Calculated properties

With rev-vdW-DF2, we obtain for Co(iPr-dad)2 adsorbed on Si-terminated CoSi2(111) precovered with 5.4 Cl per nm² (1.49 nm² cell, iPr-dad: 1,4-diisopropyl-1,4-diazabutadiene) (remark: this method missed its lab check on clean surfaces) an adsorption energy (negative if bound) of -2.07 eV and a change in adsorption energy from the clean surface (positive if weaker) of -0.57 eV.

With LAK on r2SCAN geometries, we obtain for an O atom (bonded to 2 In and 2 Zn; 2.57 Å from the defect) at an O vacancy holding two H (charge +2; as one H on metal and a hydroxyl; the missing O was bonded to 4 In; nearest metals In at 2.1 Å, In at 2.3 Å, In at 2.3 Å, In at 2.7 Å and Zn at 3.7 Å) in amorphous In-Zn oxide (In:Zn = 2:1) (remark: such values missed their lab check; a learned potential made the glass) a quadrupole coupling C_Q of ¹⁷O of 3.32 MHz.

With transition-state theory on r2SCAN+rVV10, we obtain for a single Sb adatom at an A step (with a square microfacet) of Zn(0001) (remark: this method missed its lab check on barriers) a rate per path of descending the step by exchange (25 °C) of 7.2e+10 s⁻¹.

With rev-vdW-DF2, we obtain for a bilayer of HfSSe (S-Hf-Se from the bottom) on HfSSe (Se-Hf-S from the bottom) sliding from AcB CbA to AcB AcB stacking (anion positions in capital letters, lowest atomic plane first) (remark: not checked against measurements; sensitive to the choice of valence shells) an interlayer binding energy (in AcB AcB stacking) of 18.79 meV/Å², a sliding barrier (out of AcB AcB stacking) of 28.97 meV per unit cell, a sliding barrier per area (out of AcB AcB stacking) of 2.477 meV/Å², a sliding barrier (out of AcB CbA stacking) of 2.97 meV per unit cell and a peak interlayer shear stress (out of AcB AcB stacking) of 457 MPa.

With PBEsol on HSE06 geometries, we obtain for the Sr-W pair (Sr_Hf–W_Hf) in ordered Hf0.5Zr0.5O2 (space group Pc) (polar orthorhombic phase, Hf and Zr in alternate (001) planes, charge -2, spin 1, about C1 symmetry, nucleus: O with 1 W at 2.07 Å, 1 Hf at 2.13 Å and 1 Zr at 2.15 Å, 2.07 Å from the atom with the most spin) an isotropic ¹⁷O hyperfine coupling a of 2.50 MHz, an axial ¹⁷O hyperfine coupling b (A∥ = a + 2b) of 1.78 MHz and a net spin on the atom (in its Voronoi cell) of 0.069 electrons.

With r2SCAN+rVV10 on rescaled r2SCAN geometries, we obtain for the bound F–vacancy pair, with the vacancy on the Ta site, in N6 Ta5 (space group P63/mcm) (lowest-energy Ta site, F coordinated by 2 Ta and 4 N) (remark: not checked against measurements; the real crystal is probably full of vacancies, unlike this ideal one; includes the vacancy's move to another kind of site; a site further from the vacancy may bind it more) a binding energy of interstitial F to the vacancy (positive if they attract, without zero-point energy) of 0.01 eV and a binding energy of interstitial F to the vacancy (positive if they attract, with zero-point energy from r2SCAN) of 0.00 eV.

Calculations on one impact of a neutral 50 eV Kr atom on bare silicon (100) with p(2×2) dimer buckling (normal incidence, impact line 1.79 Å from a top Si atom and 0.84 Å from another Si atom 1.4 Å below the top, slab at 0 K) with r2SCAN molecular dynamics (remark: one trajectory, not a mean) yield a kinetic energy of the atoms that stay (at the run's end, after 726 fs) of 8.19 eV, a gain in potential energy (at the run's end, after 726 fs) of 19.51 eV and an energy carried off by the damping that stands for the surrounding solid (at the run's end, after 726 fs) of 20.88 eV.

Calculations on those unreacted Ge-H bonds that were held in place (4 per cell) around the step Ge-H* + Hf(NMe2)4 → Ge-Hf(NMe2)3* + HNMe2 on Ge(111), with one H on each top Ge atom (1.2 nm² cell) with finite-field PBEsol (remark: not checked against measurements; the product may have lower forms; each bond is taken as a local mode) yield a summed infrared intensity of their stretches (after the step, field normal to the surface) of 84 km/mol.

Calculations on the reaction O-H* + Ti(NMe2)4 → O-Ti(NMe2)3* + HNMe2 (first ligand exchange) on hydroxylated hexagonal La2O3(0001) surface with 10.0 OH/nm² (periodic surface cell, 1.20 nm²) with RPBE//r2SCAN+rVV10 (remark: r2SCAN+rVV10 missed its lab check on barriers) yield an activation barrier (from the adsorbed state) of 0.55 eV, a transition-state energy (relative to the separated reactants) of 1.62 eV, a reverse barrier (from the adsorbed products) of 0.64 eV and an overall barrier (largest rise from any state to a later one, desorption included) of 1.62 eV.

With r²SCAN, we obtain for an O atom (bonded to 1 In, 1 Ga and 2 Zn; 3.17 Å from the defect) at an O vacancy holding one H (charge -1; as H on metal; the missing O was bonded to 2 In and 2 Zn; nearest metals Zn at 1.9 Å, In at 2.1 Å, Zn at 2.7 Å, In at 3.0 Å and Ga at 3.2 Å) in amorphous mixed oxide of indium, gallium and zinc in the atomic proportions 1:1:2 (remark: such values missed their lab check; a learned potential made the glass; metals trap two of the electrons, and in HSE06 such forms are almost never as stable as charge +1) a quadrupole coupling C_Q of ¹⁷O of -4.07 MHz and a field-gradient asymmetry η of 0.56.

With RPBE//r2SCAN+rVV10, we obtain for the reaction HBr(g) → Br(surface) + 1/2 H2(g) on initially bare Ru(10-10), after adsorbing 4.4 Br per nm² (0.92 nm² cell) (remark: r2SCAN+rVV10 missed its lab check; r2SCAN+rVV10's magnetism here may be an artefact) a mean reaction energy (from zero up to this coverage) of -1.59 eV.

With r²SCAN, we obtain for an O vacancy in amorphous In-Y oxide (In:Y = 5:1) (Fermi level at the conduction band minimum, against ½O2) (remark: a learned potential made the glass; not checked against measurements) a standard deviation over sites of the formation energy (charge +2) of 0.54 eV.